First-principles data

Calculations on Mg2BeHgZn2Te3S3 in P1 with r²SCAN yield a mean distance from S to its 4 nearest neighbours of 2.412 Å.
With r²SCAN, we obtain for Ag2HgSnSe3S in Cm, No. 8 a mean distance from S to its 4 nearest neighbours of 2.524 Å and a mean distance from Se to its 4 nearest neighbours of 2.640 Å.
With r²SCAN, we obtain for AgAlSeS in Cc a mean distance from S to its 4 nearest neighbours of 2.410 Å.
With r²SCAN, we obtain for Na2ZnSnSe2S2 in C2 a mean distance from S to its 4 nearest neighbours of 2.562 Å and a mean distance from Se to its 4 nearest neighbours of 2.666 Å.
Calculations on Cu2Hg2In2Te3S3 in P1, No. 1 with r²SCAN yield a mean distance from S to its 4 nearest neighbours of 2.525 Å.
Calculations on AgCuGa2SeSTe2 in P1, No. 1 with HSE06 yield a mean distance from S to its 4 nearest neighbours of 2.398 Å.
With HSE06, we obtain for Ac4SeS3Te2 in Cm, No. 8 a mean distance from S to its 4 nearest neighbours of 2.959 Å and a mean distance from Se to its 4 nearest neighbours of 3.009 Å.
With HSE06, we obtain for Cd4Zn2Se3STe2 in C2, No. 5 a mean distance from S to its 4 nearest neighbours of 2.498 Å and a mean distance from Se to its 4 nearest neighbours of 2.639 Å.
With r²SCAN, we obtain for Cd3Sc3As3Se2S in Cm, No. 8 a mean distance from S to its 4 nearest neighbours of 2.580 Å and a mean distance from Se to its 4 nearest neighbours of 2.682 Å.
With HSE06, we obtain for Cu4Zn2Si2SeS7 in Pm, No. 6 a mean distance from S to its 4 nearest neighbours of 2.290 Å and a mean distance from Se to its 4 nearest neighbours of 2.401 Å.
With r²SCAN, we obtain for Mg2CrSO8 in Amm2, No. 38 a mean distance from S to its 4 nearest neighbours of 1.480 Å.
With HSE06, we obtain for Cd2HgZnSe3S in Pmm2, No. 25 a mean distance from S to its 4 nearest neighbours of 2.494 Å.
With HSE06, we obtain for CdZn3SeS2Te in Cm a mean distance from S to its 4 nearest neighbours of 2.438 Å and a mean distance from Se to its 4 nearest neighbours of 2.528 Å.
Calculations on Ag3Co3Se5S in Cm with r²SCAN yield a mean distance from S to its 4 nearest neighbours of 2.316 Å and a mean distance from Se to its 4 nearest neighbours of 2.400 Å.
Calculations on Na2InAlSe3S in P1 with r²SCAN yield a mean distance from S to its 4 nearest neighbours of 2.574 Å.
With r²SCAN, we obtain for Ag2HgSnSe2S2 in C2, No. 5 a mean distance from S to its 4 nearest neighbours of 2.522 Å and a mean distance from Se to its 4 nearest neighbours of 2.646 Å.
Calculations on La4SeS3Po2 in Cm with PBEsol yield a mean distance from S to its 4 nearest neighbours of 2.836 Å and a mean distance from Se to its 4 nearest neighbours of 2.890 Å.
With HSE06, we obtain for LiCuInAlTeS3 in P1, No. 1 a mean distance from S to its 4 nearest neighbours of 2.399 Å.
Calculations on Mg2Hg4SeS5 in Cm, No. 8 with HSE06 yield a mean distance from S to its 4 nearest neighbours of 2.533 Å and a mean distance from Se to its 4 nearest neighbours of 2.614 Å.
With r²SCAN, we obtain for Ag2In2Se3S in Pm, No. 6 a mean distance from S to its 4 nearest neighbours of 2.461 Å and a mean distance from Se to its 4 nearest neighbours of 2.678 Å.
Calculations on MgCd3S3Se in Pm, No. 6 with r²SCAN yield a mean distance from S to its 4 nearest neighbours of 2.526 Å.
With r²SCAN, we obtain for BeCu2GeSe3S in Cm, No. 8 a mean distance from S to its 4 nearest neighbours of 2.233 Å and a mean distance from Se to its 4 nearest neighbours of 2.367 Å.
With r²SCAN, we obtain for Ca2ThTe2S2 in Cmmm a mean distance from S to its 4 nearest neighbours of 2.930 Å.
With HSE06, we obtain for Cd4Zn2SeS3Te2 in C2, No. 5 a mean distance from S to its 4 nearest neighbours of 2.491 Å and a mean distance from Se to its 4 nearest neighbours of 2.583 Å.
Calculations on Cu4Si2Te5S in Cm, No. 8 with r²SCAN yield a mean distance from S to its 4 nearest neighbours of 2.328 Å and a mean distance from Te to its 4 nearest neighbours of 2.557 Å.
With r²SCAN, we obtain for Cu2HgGeS3Se in Cm, No. 8 a mean distance from S to its 4 nearest neighbours of 2.357 Å.
Calculations on Cu2Ga2Te3S in C2 with HSE06 yield a mean distance from S to its 4 nearest neighbours of 2.334 Å and a mean distance from Te to its 4 nearest neighbours of 2.618 Å.
Calculations on NaMg2InSe2S2 in Fmm2, No. 42 with HSE06 yield a mean distance from S to its 4 nearest neighbours of 2.539 Å.
Calculations on MgZn4S3Te2 in Cm, No. 8 with HSE06 yield a mean distance from S to its 4 nearest neighbours of 2.407 Å.
With r²SCAN, we obtain for Cu2TlAlSeS3 in P1, No. 1 a mean distance from S to its 4 nearest neighbours of 2.367 Å.
With r²SCAN, we obtain for ordered ZnSe0.5S0.5 in Cm, No. 8 a mean distance from S to its 4 nearest neighbours of 2.342 Å and a mean distance from Se to its 4 nearest neighbours of 2.448 Å.
Calculations on AgHg2InS4 in Cm, No. 8 with r²SCAN yield a mean distance from S to its 4 nearest neighbours of 2.548 Å.